DFT results

We ran hybrid DFT (HSE06) on C6N4 (P4_2/mnm, No. 136) and found that its formation energy is 0.68 eV per atom.
We ran DFT (r2SCAN) on ZnGa2SiAs4 (I-42m) and found that its formation energy is -0.37 eV per atom.
When ScInS3 (I4_1/amd, No. 141) is calculated with DFT (r2SCAN), the formation energy is -1.46 eV per atom.
When Tm2CO (C2/c, No. 15) is calculated with DFT (r2SCAN), the formation energy is -2.07 eV per atom.
We ran r2SCAN+rVV10 on B2 NdMg and found that its formation energy is -0.12 eV per atom.
We ran DFT (r2SCAN) on Ba5Ag2 (C2/c, No. 15) and found that its formation energy is -0.15 eV per atom.
We ran r2SCAN+U on BaCuO2 (Cmcm) and found that its formation energy is -1.91 eV per atom.
We ran DFT (r2SCAN) on Li4YGe2 (P4_2/mnm, No. 136) and found that its formation energy is -0.53 eV per atom.
When TlTa3O9 (P2_1/m, No. 11) is calculated with DFT (r2SCAN), the formation energy is -2.63 eV per atom.
When Ru2Al3 (I4/mmm, No. 139) is calculated with DFT (r2SCAN), the formation energy is -0.76 eV per atom.
We ran HSEsol on defect chalcopyrite ZnGa2Te4 (I-4) and found that its formation energy is -0.47 eV per atom.
We ran r2SCAN+D4 on ScGeTe4 (P-1, No. 2) and found that its formation energy is -0.51 eV per atom.